Formula; Space group; System; Theory; Remark; Result
cubic Nb₂VW; Fm3̄m, No. 225; (110) slab, 9.0 Å thick layer; hybrid DFT (HSE06); doubtful: it includes the strain energy of another functional's geometry; surface formation energy 2.6 J/m2
tetragonal MnFe₃Co₂Si₂; P4̄m2, No. 115; -; DFT-PBEsol; -; mean atomic volume 11 A^3/atom
NbWS2Te2; Cm; sheet, 1 layer; TM; -; density of electronic states g(E) within roughly 0.2 eV on either side of the Fermi level 0.627 states/eV per atom
trigonal Au₇Cu₂; P3̄1m, No. 162; zinc dopant on a gold site (Zn(Au)) (next to 6 Au and 6 Cu), 1-in-21 replacement; DFT-PBEsol; -; substitution energy E_sub -0.4 eV
orthorhombic LiHTe; Pmc2₁, No. 26; (110) slab, 7.4 Å thick layer; r2SCAN+D4; -; computed direct band gap 3.107 eV
rhombohedral Ti₅Ga₂N₃; R3̄m, No. 166; -; PET-OMat-S (machine-learned potential); -; "polycrystalline shear modulus in the Voigt-Reuss-Hill approximation 104.7 GPa; Hill Young's modulus EH 257.6 GPa; C11 288.4 GPa; C12 79.11 GPa; C13 107.1 GPa; C33 266.8 GPa"
cubic Sr₂MoAlO₆; Fm3̄m, No. 225; neutral aluminum vacancy (V(Al)), 40-site supercell; hybrid DFT (HSE06); -; "density of electronic states g(E) within roughly 0.4 eV on either side of the Fermi level 0.101 states/eV per atom; spin polarization around the Fermi energy 85.71 %; M_tot per cell 1 Bohr magnetons; maximum local spin moment 0.271 Bohr magnetons"
tetragonal VW₂GeSi₅; I4mm, No. 107; (110) slab, 6.8 Å thick layer; hybrid DFT (HSE06); -; density of electronic states g(E) within roughly 0.2 eV on either side of the Fermi level 0.493 states/eV per atom